Computed values

Al1 Co8 Ir2 Ti1 in P4̄m2; TM (remark: doubtful: it includes the strain energy of another functional's geometry); ΔE_mix vs. F4̄3m TiIrCo₄ and F4̄3m AlIrCo₄: -0.262 meV/atom